Computed values

Calculations on Pt2ZnAu (C2/c, no. 15) with HSE06 yield a formation energy of -0.28 eV per atom.
Calculations on ordered IrIn0.5Ga0.5 (P4/mmm, no. 123) with r2SCAN yield a formation energy of -0.30 eV per atom.
Calculations on Ga2Al10As7PSb4 (Cm) with PET-MAD-S 1.6 (machine-learned potential) yield a formation energy of -0.43 eV per atom.
Calculations on SnGe4C (I-4m2) with PBEsol+D3(BJ) (remark: doubtful: it includes the strain energy of another functional's geometry) yield a formation energy of 0.49 eV per atom.
With PBEsol, we obtain for TiRu2Ni2Al3 (Amm2, no. 38) a formation energy of -0.69 eV per atom.
With MACE-MPA-0 (machine-learned potential), we obtain for ZrAuCu (P-6m2, no. 187) a formation energy of -0.37 eV per atom.
With PET-OMAD-S (machine-learned potential), we obtain for TiMoSe2Te2 (C2/m, no. 12) (remark: doubtful: it includes the strain energy of another functional's geometry) a formation energy of -0.61 eV per atom.
Calculations on Y3ScIr4 (P4/mmm, no. 123) with PET-OMat-S (machine-learned potential) yield a formation energy of -0.84 eV per atom.